formula; symmetry; system; functional; remark; result
Np2Se5; P42/nmc; -; r2SCAN; without LO-TO splitting; top zone-centre optical mode 173 cm^-1
SrGa4O7; Pmn21; holes; r2SCAN+SOC; The holes are so heavy that they may hop rather than move in bands, which the calculation assumes; "Seebeck coefficient α for a doping density of 1e+18/cm³ at 600 K 790 μV K⁻¹; Seebeck coefficient α for a doping density of 1e+19/cm³ at 600 K 591 μV K⁻¹; Seebeck coefficient α for a doping density of 1e+20/cm³ at 600 K 392 μV K⁻¹; Seebeck coefficient α for a doping density of 1e+21/cm³ at 600 K 191 μV K⁻¹"
K₂ZnP₄O₁₂; No. 9; -; r2SCAN; without LO-TO splitting; top zone-centre optical mode 1302 cm^-1
LiBrO₄·3H₂O; No. 186; -; r2SCAN+rVV10; -; "O c-axis RMS displacement at 298 K 0.163 Å; square root of the mean-square displacement (MSD) of O along an axis normal to c at 298 K 0.135 Å"